Calculated properties

[rev-vdW-DF2] α-cristobalite SiO2(101) with 4.9 single silanols per nm², band of the O-H stretch of OH bonded to Hf and Si (one mode per cell) at the reacting site before the step Hf-O-H* + SiCl4 → Hf-O-SiCl3* + HCl (earlier: HfCl4 binds at O-H and loses Cl as HCl, then H2O replaces the grafted group's Cl with OH, releasing HCl (three times)), 1.6 nm² cell (remark: such values missed their lab check in r2SCAN+rVV10): ν̃_harm = 3574 cm⁻¹
[DFT-r2SCAN] a-InGaZnO4 at a low density of 4.75 g/cm³, O atom (neighbours Ga at 1.86 Å (which has 4 O), Zn at 1.95 Å (4 O), In at 2.04 Å (5 O); 2.72 Å from the defect) at interstitial H (charge -1; as H on metal; nearest metals Ga at 1.7 Å, Zn at 1.7 Å, Zn at 3.4 Å, In at 3.6 Å and Zn at 3.6 Å) (remark: such values missed their lab check; a learned potential made the glass; usually not the lowest form at this charge): ¹⁷O quadrupolar coupling constant C_Q = 4.87 MHz, quadrupolar asymmetry parameter ηQ = 0.52